CoMn3Mo2 (space group R-3m) was studied in PET-OMat-S (machine-learned potential), where its formation energy equals -0.1 eV/atom.
A sheet of HfTaSSe3 (space group Pm) (1 layer) was studied in HSE06+D3(BJ) (remark: doubtful: it includes the strain energy of another functional's geometry), where its formation energy equals -1.1 eV/atom.
Within r²SCAN+D3(BJ), a two-dimensional (2D) nanosheet of Sn2CaS5 (space group Pmmn) (1L) is found to have a formation energy of -0.9 eV/atom.
Within PBEsol, ordered Zr0.25Ti0.75NH (space group I4mm) is found to have a formation energy of -0.8 eV/atom.
Sc2PAs (space group R-3m) was studied in HSE06 (remark: doubtful: it includes the strain energy of another functional's geometry), where its formation energy equals -1.7 eV/atom.
Within HSE06, AlTi6As2 (space group P-62m) is found to have a formation energy of -0.7 eV/atom.
NbSiSb (space group P4/nmm) was studied in MACE-MPA-0 (machine-learned potential), where its formation energy equals -0.4 eV/atom.
Ni5S8 (space group C2/m) was studied in r²SCAN+rVV10 (remark: doubtful: it includes the strain energy of another functional's geometry), where its formation energy equals -0.4 eV/atom.
Co2Fe5 (space group R-3m) was studied in MACE-MPA-0 (machine-learned potential), where its formation energy equals 0.0 eV/atom.
AuAgSn2 (space group P21/m) was studied in r2SCAN (remark: doubtful: it relaxed to a cell whose proportions differ from the given one's by over 8%), where its formation energy equals 0.0 eV/atom.
W3Ta3Si2Ge (space group P-62m) was studied in AM05 (remark: doubtful: it includes the strain energy of another functional's geometry), where its formation energy equals -0.3 eV/atom.
Cd2Sr3P4 (space group C2/m) was studied in PBEsol, where its formation energy equals -0.8 eV/atom.
Within r2SCAN, In2Mg6N (space group Fm-3m) is found to have a formation energy of -0.3 eV/atom.
Within SG4, PbSnSTe (space group Pmm2) is found to have a formation energy of -0.4 eV/atom.
ordered Al0.25Ga0.75SF (space group P3m1) was studied in PBEsol+D3(BJ) (remark: doubtful: it includes the strain energy of another functional's geometry), where its formation energy equals -1.6 eV/atom.
Within WC, SnPd2BaSb (space group P2_1/m) (remark: doubtful: it includes the strain energy of another functional's geometry) is found to have a formation energy of -0.8 eV/atom.
Within HSE06, BaAu11Zn (space group C2/m) is found to have a formation energy of -0.2 eV/atom.
InRbP (space group C2/m) was studied in optPBE-vdW (remark: doubtful: it includes the strain energy of another functional's geometry), where its formation energy equals -0.4 eV/atom.
MnCo8 (space group I4/mmm) was studied in PBEsol, where its formation energy equals 0.1 eV/atom.
ordered In2Si0.25Ge0.75O (space group C2) was studied in optB88-vdW (remark: doubtful: it includes the strain energy of another functional's geometry), where its formation energy equals -0.5 eV/atom.
Within optB88-vdW, Sn4Au5 (space group I4/m) (remark: doubtful: it includes the strain energy of another functional's geometry) is found to have a formation energy of 0.1 eV/atom.
AlB3PSbAs2 (space group Cm) was studied in r2SCAN, where its formation energy equals 0.1 eV/atom.
Within PBEsol, AgYSTe (space group P2_1) is found to have a formation energy of -1.1 eV/atom.
Within MACE-MPA-0 (machine-learned potential), CuBa2AsO (space group P2_1/m) is found to have a formation energy of -1.4 eV/atom.
Within r2SCAN, Sc2GeO5 (space group C2/c) is found to have a formation energy of -3.1 eV/atom.
Within r2SCAN, NaLiTiTeO6 (space group R3) is found to have a formation energy of -2.2 eV/atom.
ZnTiHf3 (space group Cmcm) was studied in PET-MAD-S 1.6 (machine-learned potential), where its formation energy equals -0.1 eV/atom.
InZr4Sc (space group Cmmm) was studied in LDA (remark: doubtful: it includes the strain energy of another functional's geometry), where its formation energy equals -0.2 eV/atom.
Within PBEsol, Ti2VNb2Cr2 (space group C2/m) is found to have a formation energy of 0.1 eV/atom.
Within r²SCAN+D3(BJ)-ATM, IrRb3O4 (space group I4/mmm) (remark: doubtful: it includes the strain energy of another functional's geometry) is found to have a formation energy of -1.4 eV/atom.
Within PBEsol, Au2La3Si4 (space group C2/m) is found to have a formation energy of -0.9 eV/atom.
Within optB88-vdW, In6AlGaSe6S2 (space group P1) (remark: doubtful: it includes the strain energy of another functional's geometry) is found to have a formation energy of -0.6 eV/atom.